According to GGA-PBEsol, HfSnSi2O8 in I-4m2 (-2% biaxial strain in the (110) plane) has a volume of 10.5 A^3/atom.
At the GGA-PBE level, MgCaF4 in Cmc2_1, no. 36 (remark: doubtful) shows a hole conductivity effective mass (directional harmonic mean) of 8.176 m_e.